Simulation summary

Cleavage along a (10-10) plane doped with Be at Al sites in AlN (P63mc) (wurtzite, 1.62 Be atoms/nm² (1 per 4 primitive surface cells), charge-neutral supercell, cleaved across an interlayer spacing of 1.79 Å, both faces terminated by Al and N) was studied in r²SCAN+rVV10 on r²SCAN geometries (remark: not checked against measurements), where its rigid ΔW_sep per Be atom (doped minus pure crystal) equals -0.93 eV, its maximum traction under rigid separation (estimated at the r2SCAN peak-traction opening) equals 44.1 GPa and its peak traction change Δσ_max/σ_max,0 relative to the pure crystal (estimated at the r²SCAN peak opening) equals -2.7 %.